DFT results

| crystal | case | method | remark | hafnium 4f7/2 core-electron binding energy shift (ΔCEBE) from the same level in the substrate [eV] |
|---|---|---|---|---|
| bare m-HfO2(001) surface | surface Hf atom (bonded to 6 O; 0.8 Å below the adsorbate-free surface's top heavy atom) beside intact adsorbed Si2H6, surface coverage 0.95 nm⁻² | PBEsol ΔSCF on r2SCAN+rVV10 geometries | its lab check passed, but had no case like this; the surface is metastable, as it has a lower form; at best metastable, as a reacted form is lower; a bond of the surface opens; less sure for a transition metal in a compound | 0.10 |